First-principles data

We ran r2SCAN+rVV10 on the (100) facet of Se2S [C2] and found that its ionisation energy is 5.37 eV.